DFT results

r²SCAN run on nickel monosilicide (NiSi) in Pnma, #62, MnP prototype, b < a < c setting, isotropic in-plane tensile strain in (100), perpendicular direction free to relax finished: distance between the Ni-Ni neighbours that the load stretches most (at 6.7% biaxial strain) = 3.032 Å, distance between the Ni-Ni neighbours that the load stretches most (at 7% biaxial strain) = 3.061 Å, distance between the Ni-Ni neighbours that the load stretches most (at 7.2% biaxial strain) = 3.087 Å, distance between the Ni-Ni neighbours that the load stretches most (at 7.5% biaxial strain) = 3.144 Å, distance between the Ni-Ni neighbours that the load stretches most (at 8% biaxial strain) = 3.206 Å
r²SCAN run on nickel monoaluminide (NiAl) in Pm-3m, #221, under uniaxial tension along [100], all other stress components relaxed (remark: past the first instability in r2SCAN) finished: distance between the Ni-Ni neighbours that the load stretches most (at 55% tensile strain) = 4.434 Å, distance between the Ni-Ni neighbours that the load stretches most (at 57.5% tensile strain) = 4.505 Å, distance between the Ni-Ni neighbours that the load stretches most (at 60% tensile strain) = 4.577 Å, distance between the Ni-Ni neighbours that the load stretches most (at 62.5% tensile strain) = 4.648 Å, distance between the Ni-Ni neighbours that the load stretches most (at 65% tensile strain) = 4.720 Å, distance between the Ni-Ni neighbours that the load stretches most (at 67.5% tensile strain) = 4.791 Å